Calculated properties

Calculations on K5NCl2 (R-3m) with optB88-vdW yield a density of states N(E) averaged over approximately E_F ± 0.2 eV of 0.468 states/eV per atom.

With SCAN, we obtain for cobalt monosilicide (C2/m) a density of states N(E) averaged over approximately E_F ± 0.2 eV of 0.702 states/eV per atom and a mean magnitude of the group velocity on the Fermi surface of 3.747 10⁵ m/s.